{"formula": "near-interfacial V_O in an amorphous Al2O3/SiO2 bilayer, both layers amorphous", "case": "0.5 Å into the amorphous SiO2 from interface 1, total charge 0, reaction: the O vacancy + H2 → 2 H on its cations", "xc": "r2SCAN + transition-state theory with a kT/h prefactor", "remark": "one path at one site in one model; not checked against measurements", "lg(kf/s⁻¹), ZPE-corrected, at 125 °C": -18.0, "lg(kf/s⁻¹), ZPE-corrected, at 400 °C": -5.2, "decadic logarithm of the ZPVE-corrected rate constant of the reverse reaction in s⁻¹ at 125 °C": -20.5, "decadic logarithm of the ZPVE-corrected rate constant of the reverse reaction in s⁻¹ at 400 °C": -6.6}
{"formula": "near-interface Ge dangling bond with three Ge back-bonds at GeO2/Ge(001)", "case": "1.5 Å into the Ge from interface 2, total charge 0, reaction: Ge• + NH3 → Ge-NH2 + H", "xc": "HISS + transition-state theory with a kT/h prefactor", "remark": "one path at one site in one model; the bonds that change differ from those named; the released atom ends up bonded, not free; an end point may not be fully relaxed; may include a change elsewhere in the stack; not checked against measurements", "lg(kf/s⁻¹), ZPE-corrected, at 125 °C": -1.9, "lg(kf/s⁻¹), ZPE-corrected, at 400 °C": 4.4, "decadic logarithm of the ZPVE-corrected rate constant of the reverse reaction in s⁻¹ at 125 °C": -3.1, "decadic logarithm of the ZPVE-corrected rate constant of the reverse reaction in s⁻¹ at 400 °C": 3.7}